Calculated properties

crystal; symmetry; system; theory; remark; result
clean W(110); -; trimethoxy(propyl)silane adsorbed, 1.13 nm² cell; rev-vdW-DF2//r²SCAN+rVV10; "this method missed its lab check on desorption; the adsorbed molecule has a nearly broken bond"; energy change on adsorption of the intact molecule (negative if bound) -2.03 eV
orthorhombic TiSi2; #63; V_TiV_Si; RPBE; "the same calculation in r2SCAN missed its lab check on diffusion in compounds; a lower path may exist"; "E_m (∥ a) 1.97 eV; diffusion activation energy Q along the a axis, defect formation plus migration, stoichiometric composition at 300 °C 3.78 eV; E_m along b 2.81 eV; b-axis diffusion activation energy, E_f + E_m, stoichiometric crystal at 300 °C 4.61 eV; activation energy for migration along [001] 1.98 eV; activation energy for diffusion along c (formation + migration), stoichiometric crystal at 300 °C 3.79 eV"
monoclinic (P21/c) HfO2 with Mg on 3.12% of the cation sites and compensating vacancies on 1.56% of the O sites; -; clamped to the polar phase's (001) plane at +1% biaxial strain, in its own lowest orientation, one quasi-random Hf31MgO63 cell; r²SCAN+rVV10; -; "average Bader charge of Mg 1.77 e; average Bader charge of Hf 2.72 e; average Bader charge of O -1.37 e"
gaseous HfCl3; -; name: hafnium trichloride; PBE0-D3(BJ)//ωB97X-D3(BJ); not checked against measurements; "vertical IP 8.06 eV; adiabatic ionisation energy 7.75 eV; vertical electron affinity (VEA) 1.19 eV; adiabatic EA 1.20 eV; vertical detachment energy (VDE) of the anion 1.32 eV"
monoclinic HfO2; -; Tc-on-Hf substitution, ground-state configuration in each charge state; DD-r²SCAN; "the supercell may bias an open shell's anisotropy; not checked against measurements"; "strain derivative of the defect formation energy, dE_f/dε, for biaxial tension in the (001) plane, q = -1, E_F at the VBM 9 meV/%; dE_f/dε (uniaxial stress ∥ [100], tensile ε > 0, q = -1, E_F = E_VBM) -66 meV/%"
OH-terminated amorphous Al2O3 (7.2 OH nm⁻²); -; "C atom (bonded to 3 H and Si; C-Si 1.85 Å) of intact adsorbed trimethyl(pyrrolidino)silane, coverage 0.90 per nm²"; PBEsol ΔSCF on r²SCAN+rVV10 geometries; "not checked against measurements; one small patch, and a learned potential made the glass; the surface is metastable, as it has a lower form; a bond of the surface opens"; core-level C 1s binding-energy shift (relative to C bonded to 3 H and Si in gaseous SiMe3(NC4H8)) -0.28 eV
gaseous MoO2(NH2); -; name: amidodioxomolybdenum; CCSD(T)//ωB97X-D3(BJ); not checked against measurements; "vertical IP 8.69 eV; adiabatic ionisation energy 8.46 eV; vertical electron affinity (VEA) 1.45 eV; adiabatic EA 1.69 eV; vertical detachment energy (VDE) of the anion 1.66 eV"
monoclinic Al7BN8; #8; point defect Zr_B, an ordered alloy; HSE; -; "closest zirconium–nitrogen distance, charge state -2 2.08 Å; off-centre displacement of the Zr atom at charge -2 0.32 Å"